Q: What does B2GP-PLYP-D3(BJ)//ωB97X-D3(BJ) give for the gas-phase dissociative electron attachment e⁻ + c-C4F7 → c-C4F6⁻ + F (parent molecule: heptafluorocyclobutyl radical) (remark: not checked against measurements)?
A: The thermodynamic energy threshold E_thr at 0 K is 1.60 eV.

Task: estimate the PBE0-D3(BJ)//ωB97X-D3(BJ) result for the gas-phase dissociative ionization e⁻ + SiMe(OH)3 → SiMe(OH)2 + OH⁺ + 2 e⁻ (remark: not checked against measurements).
Answer: thermodynamic energy threshold E_thr at 0 K 18.52 eV